Q: What does GFN1-xTB (tight binding) give for 14H-silicon carbide (space group P3m1)?
A: The calculated bandgap is 2.17 eV.
In experiments on SiC (8H, P63mc), the band gap is 2.86 eV (indirect, exciton gap).

Q: What does GGA-PBE give for LaGdCuO4 (space group I4mm) (remark: doubtful)?
A: The density of states N(E) averaged over approximately EF ± 0.2 eV is 0.118 states/eV per atom and the spin polarisation of the electronic states near the Fermi level is 10.08 %.

Q: What does PET-OMat-S (machine-learned potential) give for TiAl (space group P-6m2)?
A: The frequency of the lowest Γ-point optical mode (negative values denote imaginary frequencies) is 202.0 1/cm.

Task: estimate the GGA-PBEsol result for W2GeSi3 (space group C2/m) (+1.5% uniaxial strain along [100]).
Answer: density of states N(E) averaged over approximately EF ± 0.4 eV 0.176 states/eV per atom, strain energy 4.430 meV per atom and stress along the uniaxial loading direction (positive for tension) 6.705 GPa

Q: What does DFT-LDA give for TaBSn2 (space group P3m1)?
A: The density of states N(E) averaged over approximately EF ± 0.2 eV is 0.223 states/eV per atom and the mean Fermi velocity ⟨vF⟩ is 3.040 10⁵ m/s.

Task: estimate the PET-OMat-S (machine-learned potential) result for LaCeNiO4 (space group I4mm) (-1.5% biaxial strain in the (001) plane) (remark: doubtful: it relaxed to a cell whose proportions differ from the given one's by over 8%).
Answer: strain energy 4.422 meV per atom and average in-plane normal stress (+ tensile, − compressive) -3.606 GPa

Q: What does MACE-MPA-0 (machine-learned potential) give for PdGeAs (space group F-43m)?
A: The polycrystalline longitudinal sound velocity is 3.642 km s⁻¹, the polycrystalline transverse sound velocity is 1.242 km s⁻¹ and the Debye characteristic temperature from elastic data is 157.9 K.

Task: estimate the GGA-PBEsol result for SiGe (space group Ama2).
Answer: atomic volume 21.4 Å³ per atom

Q: What does WC give for rock-salt indium nitride (remark: doubtful)?
A: The density of states N(E) averaged over approximately EF ± 0.2 eV is 0.021 states/eV per atom.

Q: What does PET-MAD-S 1.6 (machine-learned potential) give for Mg2CdZnS4 (space group Cm)?
A: The atomic volume is 22.5 Å³ per atom.

Task: estimate the GGA-PBE result for NbV (space group Cmmm) (-2.4% biaxial strain in the (010) plane).
Answer: density of states N(E) averaged over approximately EF ± 0.2 eV 1.474 states/eV per atom, mean Fermi velocity ⟨vF⟩ 4.265 10⁵ m/s, strain energy 13.23 meV per atom and average in-plane normal stress (+ tensile, − compressive) -5.961 GPa

Q: What does GGA-PBE give for ZnTe (zinc telluride) (space group F-43m) (-4.5% uniaxial strain along [110])?
A: The calculated density is 5.556 g/cm3, the nearest-neighbor distance averaged over all atoms is 2.646 Å, the shortest Te nearest-neighbour distance is 2.646 Å, the maximum distance from Te to its first-shell neighbors is 2.670 Å and the ⟨ε⊥⟩ is 1.192 %.
When unstrained ZnTe (sphalerite type, F-43m) is measured, the density is 5.641 g/cm³ (298 K, X-ray diffraction).

Q: What does rSCAN give for antiperovskite Ca3PbO (at 1 GPa)?
A: The polycrystalline longitudinal sound velocity is 4.957 km s⁻¹, the polycrystalline transverse sound velocity is 3.078 km s⁻¹ and the Debye characteristic temperature from elastic data is 358.6 K.

Q: What does GGA-PBEsol give for a sheet of TaNbS4?
A: The calculated bandgap is 0.00 eV.

Q: What does GGA-PBE give for SnGeSb4Se8 (space group Cm) (+1.5% uniaxial strain along [100], other dimensions held)?
A: The nearest-neighbor distance averaged over all atoms is 2.666 Å, the shortest Sb nearest-neighbour distance is 2.627 Å and the maximum distance from Sb to its first-shell neighbors is 3.488 Å.

Q: What does PBE0@PBE give for ZnP4 (zinc tetraphosphide) (space group P4_12_12) (+2.4% uniaxial strain along [100])?
A: The calculated bandgap is 1.98 eV.